orthorhombic Nb₃N₂ (Immm, No. 71), temperature: 60; hybrid DFT (HSE06); fraction of the scattering of heat-carrying phonons arising from four-phonon (4ph) processes in an HSE06 Boltzmann transport calculation at 60 K: 3.2 %; phonon mean free path at 50% cumulative lattice thermal conductivity at 60 K (BTE, HSE06): 1086.0 nm